With rVV10, we obtain for tetragonal BaSnBr4 (P4/nmm, no. 129) an E_form of -1.73 eV atom⁻¹. With SevenNet-0 (machine-learned potential), we obtain for tetragonal InZrCN (P4/mmm, no. 123) an E_form of -0.25 eV atom⁻¹.